## orthorhombic B4CoNi7 (Cmm2)
r²SCAN results
D(E) averaged from about 0.4 eV below to about 0.4 eV above E_F: 0.639 states/eV per atom
spin polarisation near the Fermi level: -15.10 %
Hill shear modulus: 115.1 GPa
aggregate Young's modulus Y (VRH): 303.0 GPa
largest on-site spin moment: 1.348 μ_B
ν_VRH: 0.316

## hexagonal ordered Cu5Al0.5In0.5 (P-62m), -2% biaxial strain in the (0001) plane
rMS-RPBEl results
D(E) averaged from about 0.4 eV below to about 0.4 eV above E_F: 0.277 states/eV per atom

## orthorhombic GeNiPdSiSr (Pma2)
PBEsol results
D(E) averaged from about 0.4 eV below to about 0.4 eV above E_F: 0.531 states/eV per atom

## NbMo2CrN4 (P3m1), P3m1 order with 4% unlike pairs
PBEsol results
D(E) averaged from about 0.4 eV below to about 0.4 eV above E_F: 0.537 states/eV per atom
E_rel (reference: P3m1 ordering, 9% unlike pairs): -2.600 meV atom⁻¹